First-principles data

Sn3Cd2HgTe6 (space group P3m1, #156) | r2SCAN0 | theoretical minimum direct band gap 1.806 eV
LT-TiPtGe, +0.8% biaxial strain parallel to (001) | hybrid DFT (HSE06) | theoretical minimum direct band gap 2.567 eV | elastic strain energy 1.560 meV/atom | average in-plane normal stress (+ tensile, − compressive) 1.670 GPa
CsK3AuCl3 (space group Pm-3m, #221), (111) biaxial strain, ε∥ = +3%, ε⊥ = 0 | HISS+SOC | theoretical minimum direct band gap 4.492 eV
TiCl2 (space group R3m, #160) | LC-ωPBE | theoretical minimum direct band gap 5.057 eV
BaY2O4 (space group Fd-3m, #227), +1.5% biaxial strain parallel to (110) | DFT (r2SCAN) | theoretical minimum direct band gap 4.207 eV
AgAlGeO4 (space group I-4, #82) | DD-RSH-CAM | theoretical minimum direct band gap 6.374 eV
YAgSe2 (space group P-3m1) | r2SCANh | theoretical minimum direct band gap 2.230 eV
Pb3SnSTe3 (space group R3m), -2% uniaxial strain along [0001] | DFT (PBEsol) | theoretical minimum direct band gap 0.312 eV
KTlI2 (space group R3m, #160), +4.5% [11-20] uniaxial strain, lateral dimensions fixed | r2SCAN+SOC | theoretical minimum direct band gap 2.944 eV
B3PAsSb (space group P3m1, #156), +1.6% [0001] uniaxial strain, lateral dimensions fixed | sX-LDA | theoretical minimum direct band gap 1.900 eV
Zn2SSe (space group P-4m2, #115), pressure: 1.5 GPa | r2SCAN0 | theoretical minimum direct band gap 3.751 eV
ZrSn2S2Se4 (space group P3m1, #156), +2.4% [0001] uniaxial strain, lateral dimensions fixed | DFT (r2SCAN) | theoretical minimum direct band gap 1.221 eV
K2NiF4-type Rb2MgF4 (space group I4/mmm, #139) | hybrid DFT (HSE06) | theoretical minimum direct band gap 8.592 eV
Ag2PtF6 (space group R-3, #148) | hybrid DFT (HSE06) (remark: doubtful: it relaxed to a cell whose proportions differ from the given one's by over 8%) | theoretical minimum direct band gap 4.537 eV | directionally averaged hole effective mass (harmonic mean) 5.336 m0
Li2BaTiO4 (space group I-42m, #121), under uniaxial strain of +1.5% in the [001] direction | WC | theoretical minimum direct band gap 4.551 eV
Cd2Si2P3Sb (space group C2) | DFT (PBEsol) | theoretical minimum direct band gap 0.757 eV